First-principles data

When the molybdenum platinum boride Mo₂PtB₂ [Immm] is calculated with GGA-PBE, the crystal density is 11.70 g cm⁻³, the E_hull (compound itself excluded from the hull) is 90 meV per atom, the E_coh is 6.50 eV per atom and the electronic DOS g(E_F) is 0.47 per eV per atom.

We ran HSE on NaMgBi intermetallic [P4/nmm] and found that its computed min. direct gap is 0.77 eV.

When PaAl₃ intermetallic [I4/mmm] is calculated with r²SCAN, the crystal density is 6.48 g cm⁻³, the E_hull (compound itself excluded from the hull) is 220 meV per atom, the E_coh is 4.35 eV per atom and the electronic DOS g(E_F) is 0.83 per eV per atom.

We ran GGA-PBE on the scandium nickel antimonide Sc₅Ni₄Sb₅ [I4̄] and found that its cell volume per atom is 20.2 Å³ per atom.